Computed values

Calculations on Pt₃SSe₃Te₂ (space group #156) (+1.5% biaxial strain in the (0001) plane) with PBE+D3(BJ) yield a cell parameter a of 3.901 Å, a c-axis length of 14.33 Å, a calculated density of 9.758 g/cm^3, an average nearest-neighbor distance of 2.572 Å, a shortest Te nearest-neighbour distance of 2.630 Å and a longest Te bond length in the first coordination shell of 2.640 Å. With DFT-PBE, we obtain for an atomically thin sheet of ordered W₀.₅Mo₀.₅S₂ a cell parameter a of 3.185 Å, a b of 11.03 Å, an average nearest-neighbor distance of 2.414 Å and a thickness t measured between outermost atomic centres of 3.143 Å. With DFT-PBE, we obtain for layered LiNiO₂ (space group #166) (-0.75% biaxial strain in the (0001) plane) a cell parameter a of 2.874 Å, a c-axis length of 14.27 Å, a calculated density of 4.763 g/cm^3, an average nearest-neighbor distance of 2.006 Å, a shortest O nearest-neighbour distance of 1.968 Å and a longest O bond length in the first coordination shell of 2.121 Å. In experiments on unstrained LiNiO2 (R-3m), the density is 4.8 g/cm³. In experiments on unstrained LiNiO2 (hexagonal layered, R-3m), a = 2.885, c = 14.2 Å. With DFT-r2SCAN, we obtain for CsSnIBr₂ perovskite (space group #123) a cell parameter a of 5.846 Å, a c-axis length of 6.258 Å, a calculated density of 4.179 g/cm^3, an average nearest-neighbor distance of 3.206 Å, a shortest Sn nearest-neighbour distance of 2.923 Å and a longest Sn bond length in the first coordination shell of 3.129 Å.